Simulation summary

SnGe5 (space group Pmm2, #25), P incorporated on the Ge sublattice (site 4 of 7), 1 in 20 by LDA (remark: doubtful: it includes the strain energy of another functional's geometry) → substitution energy E_sub 0.45 eV
NbPt2 (space group Immm, #71), Au incorporated on the Pt sublattice, 1 in 18 by optPBE-vdW → substitution energy E_sub 0.85 eV